Computed values

DD-RSH-CAM gives P on Te's site in BiSbTe3 [P2/m] (an ordered alloy, on the 2n site with 1 Sb + 2 Bi neighbours at a mean 3.04 Å) a nearest-neighbour distance dNN of P (neighbour: Sb), charge -1 of 2.61 Å and a P off-site displacement, q = -1 of 0.19 Å.